According to DFT-r2SCAN, the La3Ni2In3(001) surface (C2/m, monoclinic) (terminated by a half layer of In over La) has a work function φ of 2.99 eV.
According to DFT-r2SCAN, a substitutionally disordered alloy of BaxCa1−xMoO4 (x = 0.5) (I4_1/a, tetragonal) has a ΔH_f of -2.73 eV atom⁻¹.
At the r2SCAN+rVV10 with HSE06 band edges level, the point defect V_Mg in ordered KMgAs0.5P0.5 (P4mm, tetragonal) (defect formation energy minimized over growth conditions) shows a formation energy in the -1 charge state with the Fermi level at the valence band maximum of 2.88 eV and a formation energy in the -2 charge state with the Fermi level at the valence band maximum of 3.86 eV.
At the r2SCAN+rVV10 level, the (112) surface of CuAu-ordered InAlAs2 (P-4m2) (ending in As over InAl, from the bulk band edges) shows an electron affinity of 4.03 eV.
According to DFT-HSE06, the ordered Mg0.75Zn0.25O(010) surface (Cmmm, orthorhombic) (terminated by MgZnO2 over Mg2O2, from the bulk band edges) has an electron affinity of 0.91 eV.
According to DFT-r2SCAN, the Ga4TiO8(001) surface (C2/m, monoclinic) (terminated by O over Ga) has an outward displacement of the outermost O atoms relative to the slab centre of -0.06 Å.
At the DD-RSH-CAM level, the point defect O_i in BaSO4 (Pnma, orthorhombic) shows a (1-/2-) charge transition level above the VBM of 6.55 eV and a (1-/2-) charge transition level below the CBM of 4.11 eV.
At the DFT-HSE06 level, Se vacancy in Cd4Te3Se (P-43m) (remark: further charges may be stable) shows a (2+/0) charge transition level above the VBM of 1.11 eV and a (2+/0) charge transition level below the CBM of 0.33 eV.